When gaseous cyclo[C(O)CH2CHCHCHCHCHCH] is calculated with PBE0-D3(BJ), the d_C-O is 1.21 Å, the shortest C-C bond length is 1.340 Å, the longest C-C bond length is 1.51 Å, the shortest C-H distance is 1.080 Å and the maximum C-H bond length is 1.09 Å.
When gaseous COS⁻ (doublet, anion of: carbonyl sulfide) is calculated with ωB97X-D3(BJ) (remark: the ion is at best metastable), the C–O separation is 1.205 Å, the C–S separation is 1.697 Å and the O-C-S bond angle is 136 degrees.
We ran ωB97X-D3(BJ) on the activated complex in the gas-phase reaction between H2O and Si(OCH3)(OSiH3)3 yielding Si(OH)(OSiH3)3 and CH3OH (singlet path; second reactant: a molecular model of a methoxy group; surface modeled: silica) and found that its d(C–O) of the forming bond is 1.60 Å and its Mayer bond index for the forming C-O bond is 0.61.